{"compound": "BiSnTe", "space_group": "P-3m1, no. 164", "method": "r²SCAN", "density [g/cm³]": 7.65, "energy above competing phases [meV/atom]": 88, "cohesive energy [eV/atom]": 2.69, "states at Fermi level [per eV per atom]": 0.04}
{"compound": "Ba3Sc2O6", "space_group": "I4/mmm, no. 139", "method": "r²SCAN", "density [g/cm³]": 5.38, "energy above competing phases [meV/atom]": -11, "cohesive energy [eV/atom]": 6.16}
{"compound": "CuBe7Al", "space_group": "I41md, no. 109", "method": "r²SCAN", "density [g/cm³]": 3.13, "energy above competing phases [meV/atom]": 32, "cohesive energy [eV/atom]": 3.82, "states at Fermi level [per eV per atom]": 0.11}
{"compound": "AuS", "space_group": "C2/m, no. 12", "method": "r²SCAN", "density [g/cm³]": 8.25, "energy above competing phases [meV/atom]": -42, "cohesive energy [eV/atom]": 3.32}
{"compound": "Ba3ZrS5", "space_group": "P4/mmm, no. 123", "method": "r²SCAN+rVV10", "density [g/cm³]": 4.15, "energy above competing phases [meV/atom]": 40, "cohesive energy [eV/atom]": 5.37}
{"compound": "MgHg3", "space_group": "Pm-3m, no. 221", "method": "r²SCAN", "density [g/cm³]": 11.68, "energy above competing phases [meV/atom]": 50, "cohesive energy [eV/atom]": 0.83, "states at Fermi level [per eV per atom]": 0.33}
{"compound": "SiTeS", "space_group": "I212121, no. 24", "method": "r²SCAN+rVV10", "density [g/cm³]": 3.74, "energy above competing phases [meV/atom]": 46, "cohesive energy [eV/atom]": 3.84}
{"compound": "Hf3Ir4Al", "space_group": "P4/mmm, no. 123", "method": "GGA-PBEsol", "density [g/cm³]": 17.14, "energy above competing phases [meV/atom]": 20, "states at Fermi level [per eV per atom]": 0.39}
{"compound": "LaMn2NTe2", "space_group": "Imm2", "method": "r²SCAN", "density [g/cm³]": 5.66, "energy above competing phases [meV/atom]": 19, "cohesive energy [eV/atom]": 4.39}
{"compound": "VW", "space_group": "Pm-3m, no. 221", "method": "r²SCAN", "density [g/cm³]": 13.53, "energy above competing phases [meV/atom]": 3, "cohesive energy [eV/atom]": 6.40, "states at Fermi level [per eV per atom]": 0.86}
{"compound": "BaSn7S8", "space_group": "R3", "method": "r²SCAN+rVV10", "density [g/cm³]": 4.70, "energy above competing phases [meV/atom]": 60, "cohesive energy [eV/atom]": 3.91}
{"compound": "Bi4S", "space_group": "R-3m", "method": "r²SCAN", "density [g/cm³]": 9.59, "energy above competing phases [meV/atom]": 285, "cohesive energy [eV/atom]": 2.27, "states at Fermi level [per eV per atom]": 0.46}
{"compound": "Y2BiTe2", "space_group": "P4/nmm", "method": "r²SCAN+rVV10", "density [g/cm³]": 7.15, "energy above competing phases [meV/atom]": 62, "cohesive energy [eV/atom]": 4.62, "states at Fermi level [per eV per atom]": 0.30}
{"compound": "Si16C15N", "space_group": "I-43m, no. 217", "method": "r²SCAN", "density [g/cm³]": 3.26, "energy above competing phases [meV/atom]": 38, "cohesive energy [eV/atom]": 6.37, "states at Fermi level [per eV per atom]": 0.06}
{"compound": "Sc3AsSe2", "space_group": "R-3m, no. 166", "method": "r²SCAN", "density [g/cm³]": 4.93, "energy above competing phases [meV/atom]": 7, "cohesive energy [eV/atom]": 5.11, "states at Fermi level [per eV per atom]": 0.47}
{"compound": "Ba(IO3)2·H2O", "space_group": "C2/c", "method": "r²SCAN+rVV10", "density [g/cm³]": 4.82, "energy above competing phases [meV/atom]": -6, "cohesive energy [eV/atom]": 3.65, "expt.": "density 4.66 g/cm³ (monoclinic)"}